First-principles data

At the OFR2 level, a silver atom occupying a molybdenum lattice site in ordered TaW0.5Mo0.5 in F-43m, no. 216 (sublattice concentration 1/8) shows a mean density of states in a window of roughly ±0.4 eV centred on EF of 0.729 states/eV per atom. According to r2SCAN, a neutral oxygen monovacancy in SrTeO4 in I41/a, no. 88 (simulation box of 24 atoms) has a mean radial shift ⟨Δr⟩ of the defect's first neighbours (negative if inward) of -0.058 Å and a maximum atomic displacement in the host lattice of 0.472 Å. At the SG4 level, the (010) surface of TiW2AgAl5 intermetallic in Fmm2, no. 42 (t_film = 13.5 Å) shows a WF of 4.41 eV. According to HSE06, cobalt copper telluride (Co3Cu3Te8) in R-3m, no. 166 has a mean density of states in a window of roughly ±0.4 eV centred on EF of 0.314 states/eV per atom. At the PBEsol level, Fe6IrAl intermetallic in C2/m, no. 12 shows a magnetic moment per atom of 1.81 μ_B/atom. According to r2SCAN+rVV10, the (100) surface of copper tantalum oxide (CuTa2O6) in P-1, no. 2 (t_film = 7.3 Å) (remark: not the ground state) has a largest local magnetic moment (spin contribution) of 0.693 Bohr magnetons. At the PBEsol level, the (100) surface of iron boride (Fe5B2) in Cmmm, no. 65 (t_film = 5.8 Å) shows a mean density of states in a window of roughly ±0.2 eV centred on EF of 0.888 states/eV per atom, a degree of spin polarisation around EF of -37.80 % and a largest local magnetic moment (spin contribution) of 2.777 Bohr magnetons. At the HSE06 level, an iron atom occupying a titanium lattice site in MgAgAs-type PtTiGe (sublattice concentration 1/8) (remark: doubtful: it includes the strain energy of another functional's geometry) shows an energy of substitution of 2.61 eV. At the HSE06 level, a thallium atom occupying a gallium lattice site in Ba5Ga2Al3Sn intermetallic in P-6m2, no. 187 (sublattice concentration 1/6) shows an energy of substitution of 0.23 eV. According to r2SCAN+D3(BJ), a nitrogen atom occupying a selenium lattice site (site 5 of 5) in ZrSSe in P3m1, no. 156 (sublattice concentration 1/15) has a unit-cell edge length a of 3.705 Å, a c lattice constant of 30.11 Å, an average bond length at the dopant site (3 nearest neighbors) of 2.047 Å and a change in average atomic volume of -1.036 %. According to PBEsol, CuAuIn in Imma has a V/N of 18.7 Å^3/atom. At the r2SCAN level, the (111) surface of Hf2Rh6C in Fm-3m (9.2 Å film) shows a mean density of states in a window of roughly ±0.2 eV centred on EF of 0.998 states/eV per atom. At the vdW-DF3-opt1 level, a nanosheet of zirconium titanium selenide (ZrTi2Se6) in C2/m, no. 12 (1 ML) (remark: doubtful: it includes the strain energy of another functional's geometry) shows a ΔEf of -1.13 eV atom⁻¹. According to PBEsol, a slab cut parallel to the (100) plane of cerium palladium silicide (CePd2Si2) (approximately 8 Å thick) has a degree of spin polarisation around EF of 52.97 % and a largest local magnetic moment (spin contribution) of 0.879 Bohr magnetons. At the LAK level, S substituting for N (site 2 of 3) in YScInN3 in Imm2 (1 in 15) shows a theoretical maximum bandgap in the neighbourhood of the Fermi energy of 1.915 eV and a theoretical HOMO-LUMO energy gap ΔEHL of 0.000 eV. According to r2SCAN, the (10-10) surface of calcium iridium indium germanide (Ca3IrIn3Ge2) in P-62m, no. 189 (t_film = 12.6 Å) has an E_surf of 0.94 J/m2.